Calculated properties

When ordered In$_{0.5}$GaAl$_{0.5}$O$_3$ (Cm, #8) is calculated with DFT-PBE (remark: doubtful: it includes the strain energy of another functional's geometry), the energy of mixing from Ga3AlO6 and In3AlO6 in the Cm structure is -11.85 meV/atom.